{"compound": "orthorhombic Re1 S8 Ta2 W1", "space_group": "Pmm2", "system": "under biaxial strain of +2% in the (010) plane", "method": "PBE+D3(BJ)", "longest Ta–neighbour distance in the first coordination sphere [Å]": 2.468, "εzz (z normal to the (010) plane) [%]": -0.513}
{"compound": "orthorhombic O7 Sc3 Ta1", "space_group": "C2221", "system": "under biaxial strain of +1% in the (001) plane", "method": "PBE", "longest Ta–neighbour distance in the first coordination sphere [Å]": 2.058, "εzz (z normal to the (001) plane) [%]": -0.673}
{"compound": "TaNb3As2Bi2", "space_group": "Cm", "system": "-3% biaxial strain in the (010) plane", "method": "PBEsol", "longest Ta–neighbour distance in the first coordination sphere [Å]": 2.857, "εzz (z normal to the (010) plane) [%]": 3.359}
{"compound": "TaSbO5", "space_group": "Cmmm", "system": "at 10 GPa", "method": "PBE", "longest Ta–neighbour distance in the first coordination sphere [Å]": 1.905, "relative volume change [%]": -7.658}
{"compound": "ZrTa5C6", "space_group": "P2/m", "system": "-1% biaxial strain in the (001) plane", "method": "PBEsol", "longest Ta–neighbour distance in the first coordination sphere [Å]": 2.235, "εzz (z normal to the (001) plane) [%]": 0.718}
{"compound": "monoclinic O8 Ta3 V1", "space_group": "P2/m", "system": "under biaxial strain of +1% in the (001) plane", "method": "PBE", "longest Ta–neighbour distance in the first coordination sphere [Å]": 2.141, "εzz (z normal to the (001) plane) [%]": -1.224}
{"compound": "monoclinic TaTe2", "space_group": "C2/m", "system": "-2% axial strain in the [100] direction", "method": "PBE+D3(BJ)", "longest Ta–neighbour distance in the first coordination sphere [Å]": 2.891, "mean transverse strain ε_trans [%]": 0.462}
{"compound": "TiTaSiGe", "space_group": "Pmmm", "system": "-2% biaxial strain in the (001) plane", "method": "r2SCAN", "longest Ta–neighbour distance in the first coordination sphere [Å]": 2.955, "εzz (z normal to the (001) plane) [%]": 1.955}
{"compound": "weberite-type Y3TaO7", "space_group": "C2221", "system": "under biaxial strain of +1.5% in the (001) plane", "method": "PBEsol", "longest Ta–neighbour distance in the first coordination sphere [Å]": 2.044, "εzz (z normal to the (001) plane) [%]": -1.024}
{"compound": "TaZn2", "space_group": "Cmmm", "system": "-1.6% uniaxial strain along [001]", "method": "PBEsol", "longest Ta–neighbour distance in the first coordination sphere [Å]": 2.818, "mean transverse strain ε_trans [%]": 0.561}
{"compound": "orthorhombic ordered CuTa0.5Nb0.5S3", "space_group": "Pmc21", "system": "+0.8% axial strain in the [010] direction", "method": "PBE", "longest Ta–neighbour distance in the first coordination sphere [Å]": 2.813, "mean transverse strain ε_trans [%]": -0.226}
{"compound": "orthorhombic ordered Ta0.5Nb0.5P", "space_group": "Imm2", "system": "under biaxial strain of +1% in the (001) plane", "method": "PBE", "longest Ta–neighbour distance in the first coordination sphere [Å]": 2.559, "εzz (z normal to the (001) plane) [%]": -0.899}